Computed values

monoclinic LiSrZr2F11 (space group Cm)
functional: DFT (r2SCAN)
net magnetic moment: 0.0 μB/atom

trigonal Mg5Nb2Se4Cl8 (space group P-3m1)
functional: r2SCAN+rVV10
net magnetic moment: 0.0 μB/atom

monoclinic Na2La2SnSe5 (space group C2/m), ion: Na, by: vacancy, directions: 1
functional: a learned potential (on structures that it relaxed and DFT didn't)
migration barrier for Na by vacancies, by a learned potential: 0.99 eV

orthorhombic Ba3In2Sn2 (space group Immm)
functional: DFT (r2SCAN)
net magnetic moment: 0.0 μB/atom

PdBi (space group R-3m)
functional: DFT (PBE)
theoretical band gap: 0.0 eV
experiment: PdBi (orthorhombic, Cmc21): band gap = 0 eV (a metal, no gap)

orthorhombic RaMnO2 (space group Cmcm)
functional: r2SCAN+rVV10
net magnetic moment: 0.0 μB/atom

tetragonal ordered LiBr0.75Cl0.25 (space group I-42m)
functional: r2SCANh
volume: 24 Å³/atom

monoclinic CoNbCl6 (space group C2)
functional: r2SCAN+U
formation energy: -1.3 eV/atom

K2LaBiTe4 (space group R-3m)
functional: HSE06+D3
theoretical band gap: 1.7 eV

cubic Ba3InO4F (space group P-43m)
functional: DFT (r2SCAN)
net magnetic moment: 0.0 μB/atom

rhombohedral LiErSe2 (space group R-3m)
functional: r2SCAN+rVV10
volume: 22 Å³/atom

monoclinic BaPH (space group P21/m)
functional: r2SCAN+rVV10
theoretical band gap: 0.9 eV

triclinic Ac2CuTcO6 (space group P-1)
functional: DFT (r2SCAN)
largest atomic moment: 1.57 μB
magnetisation: 0.00 T
lead of parallel spins over the best other order: -44.3 meV per magnetic atom

tetragonal CsRhAgAs (space group P4/nmm)
functional: DFT (PBE)
volume: 28 Å³/atom

trigonal LaCd4Bi4 (space group P-3m1)
functional: DFT (r2SCAN)
net magnetic moment: 0.0 μB/atom

orthorhombic GeSi2O6 (space group Fdd2)
functional: DFT (r2SCAN)
density: 2.76 g/cm³
cohesive energy: 5.91 eV/atom

trigonal Mg2ZnP2 (space group P3m1), start: r²SCAN
functional: GW (G0W0@r2SCAN)
theoretical band gap: 1.9 eV

cubic Cs2CdMnF6 (space group Fm-3m)
functional: DFT (r2SCAN)
net magnetic moment: 0.0 μB/atom

cubic CoAsTe (space group P213)
functional: r2SCAN+rVV10
mass that the first step takes up as O2: 1.4 %

monoclinic CaICl (space group P21/c)
functional: r2SCAN+rVV10
formation energy: -2.3 eV/atom

monoclinic TlInSe2 (space group Cm)
functional: hybrid DFT (HSE06)
theoretical least direct gap: 2.10 eV
experiment: TlInSe2 (TlSe type, I4/mcm): smallest direct gap = 1.36 eV (single crystal, forbidden direct transition fit, optical absorption)

Li2BaSi6O14 (space group P2)
functional: DFT (r2SCAN)
theoretical band gap: 5.4 eV

CsTaS3 (space group Cmc21)
functional: r2SCAN+rVV10
density: 4.94 g/cm³
energy above competing phases: -41 meV/atom
cohesive energy: 5.04 eV/atom

tetragonal MgBeSiO4 (space group I-4), start: r²SCAN
functional: G0W0@r2SCAN
least direct gap by G0W0 from r2SCAN: 9.11 eV
excess of the least direct gap over the band gap by G0W0 from r2SCAN: 0.42 eV